DFT results

hcp-Ru STGB (11-21)[1-100] with Pd solute (most favorable segregation site, 1 solute per 0.84 nm²) was studied in r2SCAN meta-GGA, where its shortest Pd-Ru distance from the solute equals 2.57 Å, its Bader charge of the Pd solute equals -0.29 e and its Voronoi volume of the Pd solute equals 14.2 Å³.